Computed values

Q: What does GGA-PBE give for CaAu2 (space group Imma)?
A: The net magnetic moment is 0.00 μB per atom.

Task: estimate the r²SCAN result for CsRbKP (space group P63mc).
Answer: net magnetic moment 0.00 μB per atom

Q: What does r2SCAN+rVV10 give for KSnP (space group R3m)?
A: The formation energy is -0.46 eV per atom.

Q: What does r²SCAN give for titanium monohydride (space group P4/nmm)?
A: The volume is 9.9 Å³ per atom.

Task: estimate the HSE result for PbCl2-type BaBrCl (space group Pnma).
Answer: theoretical band gap 5.97 eV

Task: estimate the r2SCAN+U result for AlVBO4 (space group Cmcm).
Answer: largest atomic moment 2.18 μB, magnetisation 0.00 T and lead of parallel spins over the best other order -266 meV per magnetic atom

Q: What does r2SCAN+rVV10 give for Cs7Fe3O8 (space group P1)?
A: The volume is 22.7 Å³ per atom.

Task: estimate the r²SCAN result for Tl5BiO4 (space group P-1) (ISPIN = 1).
Answer: density 9.02 g/cm³ and cohesive energy 3.20 eV/atom